ordered In0.4Ga0.6As (space group Imm2) by MACE-MPA-0 (machine-learned potential) -> θD from the mean sound velocity 247.1 K
VAg3S3Te (space group R3m) by hybrid DFT (HSE06) -> calculated direct band gap 1.888 eV
Ga2NSb (space group P3m1) by HISS -> density of states within about 0.4 eV of the Fermi energy 0.211 states/eV per atom
ordered Hf0.75Zr0.25PdGe (space group Pm), +0.5% (001) biaxial strain by PBE0 -> mean atomic volume 16.9 A^3/atom
MoTi (space group Fd-3m) by DFT (r2SCAN) -> bulk modulus K 185 GPa
Sn2PbSe2Te (space group P3m1) by DFT (r2SCAN) -> a 4.377 Å, density 6.814 g/cc
In2Lu6O (space group Fm-3m) by DFT (r2SCAN) -> density of states within about 0.2 eV of the Fermi energy 0.891 states/eV per atom
PtO2, sheet by HSE06@PBE -> ionization potential (IP) 8.01 eV
Al6GaNAs6 (space group Cm), uniaxial [100] strain of +2.4%, laterally clamped by hybrid DFT (HSE06) -> calculated direct band gap 0.983 eV
Cu4Ag3 (space group I4/mmm), -2% (001) biaxial strain by DFT (r2SCAN) -> mean atomic volume 14.0 A^3/atom
TlGaF6 (space group R-3) by DFT (PBEsol) -> VRH shear modulus G 23.64 GPa, modulus of elasticity (Hill average) 55.51 GPa, elastic stiffness c11 52.20 GPa, elastic stiffness c12 -1.81 GPa, elastic stiffness c13 27.15 GPa
ordered Cd0.75Zn0.25Se0.25Te0.75 (space group P3m1) by HSE06+BSE -> median optical excitation energy 3.944 eV